| Compound | Space group | Method | Highest linear electro-optical (Pockels) coefficient [pm/V] | Largest EO figure of merit n³r [pm/V] | Maximum electro-optic figure of merit n³r/ε (ε along the field) [pm/V] |
|---|---|---|---|---|---|
| 3R-MoS2 | R3m | r2SCAN and r2SCAN+rVV10 | 1.47 | 21.2 | 3.56 |
| Bi2SrBa2 | Cmc21, no. 36 | r2SCAN and r2SCAN+rVV10 | 7.31 | 182 | 9.72 |
| Ba3Sc2TeO9 | P63mc | DFT-r2SCAN | 1.10 | 8.77 | 0.38 |
| InZnPS | R3m, no. 160 | DFT-r2SCAN | 3.15 | 59.6 | 5.79 |
| Ge4SiS6 | Cc, no. 9 | r2SCAN and r2SCAN+rVV10 | 2.23 | 46.0 | 3.51 |
| Zn3MgSe4 | I-42m, no. 121 | DFT-r2SCAN | 2.29 | 31.7 | 3.64 |
| BaSrMgSb2 | Cmc21 | r2SCAN and r2SCAN+rVV10 | 1.86 | 45.9 | 2.90 |
| C2H6N4O4PRb | Fdd2, no. 43 | r2SCAN and r2SCAN+rVV10 | 1.54 | 6.34 | 1.30 |